First-principles data

## AlMe2Cl adsorbed on a free monolayer of h-BN, intact molecule, surface coverage 0.74 nm^-2
r²SCAN+rVV10 results
shortest adsorbate–surface Al–N distance: 2.35 Å
largest Δd(Al-Cl) on adsorption: 0.036 Å
largest Δd(Al-C) on adsorption: 0.015 Å

## AlEt3 adsorbed on β-Si3N4(0001) with 6.0 NH2 and 6.0 NH per nm², intact molecule, surface coverage 0.67 nm^-2
r²SCAN+rVV10 results
shortest adsorbate–surface Al–N distance: 2.02 Å
largest Δd(Al-C) on adsorption: 0.038 Å

## AlMe2(OiPr) adsorbed on AlN(0001), with NH2 on three in four of the top Al atoms and NH3 on the rest, coverage 1.00 per nm², intact
r²SCAN+rVV10 results
remark: the slab has an unscreened polarization field
shortest adsorbate–surface Al–N distance: 2.00 Å
min. d(H···O), H-bond with surface N-H as the donor: 1.87 Å
largest Δd(Al-O) on adsorption: 0.065 Å
largest Δd(Al-C) on adsorption: 0.043 Å

## AlMe3 adsorbed on θ-TaN(0001), with a full layer of NH in the places of the next N, intact molecule, surface coverage 1.12 nm^-2
r²SCAN+rVV10 results
remark: an idealized termination
shortest adsorbate–surface Al–N distance: 2.05 Å
largest Δd(Al-C) on adsorption: 0.052 Å